At the r²SCAN level, the Zr3AlN2(10-10) surface (P63/mmc) (remark: on (10−10), with the saddle 0.22 eV below the gas) shows a r2SCAN E_act for surface dissociation of H2 (gas-phase initial state) of 0 eV. At the r²SCAN level, the Al6MnSi2(10-10) surface (P-62m) (remark: on (10−10), next to Al and Si) shows a r2SCAN E_act for surface dissociation of H2 (gas-phase initial state) of 0.646 eV, a final-state energy for H2 dissociation onto adjacent sites (r2SCAN) of 0.19 eV and a r2SCAN transition-state energy for H2 dissociation of 0.65 eV. According to r²SCAN, the Al2Zr4S(01-15) surface (R-3m) (remark: on (01−15), with the saddle 0.20 eV below the gas) has a r2SCAN E_act for surface dissociation of H2 (gas-phase initial state) of 0 eV. According to r²SCAN, the AlGaBaTe4(111) surface (P4/nbm) (remark: on (111), next to Ga and Te) has a r2SCAN E_act for surface dissociation of H2 (gas-phase initial state) of 1.24 eV, a r²SCAN barrier height ΔE‡ for dissociating adsorbed H2 of 1.32 eV, a r2SCAN transition-state energy for H2 dissociation of 1.24 eV and a final-state energy for H2 dissociation onto adjacent sites (r2SCAN) of 0.79 eV. According to r²SCAN, the InHg5Sm3(10-10) surface (P63/mcm) (remark: on (10−10), next to Sm) has a r2SCAN E_act for surface dissociation of H2 (gas-phase initial state) of 0.088 eV. At the r²SCAN level, the Bi2Pb2Ba(0001) surface (R-3m) (remark: on (0001), next to Bi and Pb) shows a r2SCAN E_act for surface dissociation of H2 (gas-phase initial state) of 1.813 eV and a r2SCAN transition-state energy for H2 dissociation of 1.81 eV. At the r²SCAN level, the Ti4ON(101) surface (I41md) (remark: on the Ti3O side of (101), with the saddle 0.25 eV below the gas) shows a r2SCAN E_act for surface dissociation of H2 (gas-phase initial state) of 0 eV. According to r²SCAN, the (100) surface of BeZnGe2As4 (I-4) (remark: on (100), next to As and Be) has a r2SCAN E_act for surface dissociation of H2 (gas-phase initial state) of 0.596 eV, a r²SCAN barrier height ΔE‡ for dissociating adsorbed H2 of 0.67 eV and a r2SCAN transition-state energy for H2 dissociation of 0.60 eV. At the r²SCAN level, the AlY3N(100) surface (Pm-3m) (remark: on the Y2N side of (100), with the saddle 0.03 eV below the gas) shows a r2SCAN E_act for surface dissociation of H2 (gas-phase initial state) of 0 eV. According to r²SCAN, the (0001) surface of Sb8Se3 (R-3m) (remark: on (0001), next to Sb and Se) has a r2SCAN E_act for surface dissociation of H2 (gas-phase initial state) of 0.816 eV, a r2SCAN transition-state energy for H2 dissociation of 0.82 eV and a final-state energy for H2 dissociation onto adjacent sites (r2SCAN) of 0.45 eV. At the r²SCAN level, the NiAg2O2(11-2) surface (C2/m) (remark: on (11−2), next to Ag and O) shows a r2SCAN E_act for surface dissociation of H2 (gas-phase initial state) of 0.235 eV and a r2SCAN transition-state energy for H2 dissociation of 0.23 eV. According to r²SCAN, the (0001) surface of Cu3Ge (P63/mmc) (remark: on (0001), next to Cu) has a r2SCAN E_act for surface dissociation of H2 (gas-phase initial state) of 0.73 eV, a r2SCAN transition-state energy for H2 dissociation of 0.73 eV and a final-state energy for H2 dissociation onto adjacent sites (r2SCAN) of -0.37 eV. According to r²SCAN, the (001) surface of AuSn2 (Pbca) (remark: on (001), next to Sn) has a r2SCAN E_act for surface dissociation of H2 (gas-phase initial state) of 1.261 eV, a final-state energy for H2 dissociation onto adjacent sites (r2SCAN) of 0.59 eV and a r2SCAN transition-state energy for H2 dissociation of 1.26 eV. At the r²SCAN level, the PdBaGe(110) surface (P213) (remark: on (110), nearest to Pd) shows a r2SCAN E_act for surface dissociation of H2 (gas-phase initial state) of 0.06 eV. According to r²SCAN, the Al4Ag8Pr(101) surface (I4/mmm) (remark: on the PrAg2Al2 side of (101), next to Pr) has a r2SCAN E_act for surface dissociation of H2 (gas-phase initial state) of 0.002 eV, a r²SCAN barrier height ΔE‡ for dissociating adsorbed H2 of 0.19 eV and a r2SCAN transition-state energy for H2 dissociation of 0.00 eV. At the r²SCAN level, the (10-14) surface of ZrGa8C7 (R-3m) (remark: on (10−14), next to C and Zr) shows a r2SCAN E_act for surface dissociation of H2 (gas-phase initial state) of 0.529 eV, a r²SCAN barrier height ΔE‡ for dissociating adsorbed H2 of 0.63 eV, a r2SCAN transition-state energy for H2 dissociation of 0.53 eV and a final-state energy for H2 dissociation onto adjacent sites (r2SCAN) of 0.03 eV.